transition-state theory on r2SCAN+rVV10 (no better than guessing on published processes) gives the initial uptake of MoO2Cl2 with no inhibitor on bare TiC(100) vs. amorphous HfO₂ (6.7 OH nm⁻²) (precursor pressure of 10 Pa) (remark: this method missed its lab check on sticking probabilities; first steps on ideal surfaces, not a film's selectivity; one patch of a glass that a learned potential made; this approach missed its lab check on selectivity; uptake on TiC(100) may be too high) a base-10 logarithm of the TiC(100)-to-HfO₂ uptake rate ratio at 250 °C of 0.0, a base-10 logarithm of the TiC(100)-to-HfO₂ uptake rate ratio at 400 °C of 0.0 and a base-10 logarithm of the TiC(100)-to-HfO₂ uptake rate ratio at 550 °C of 0.0.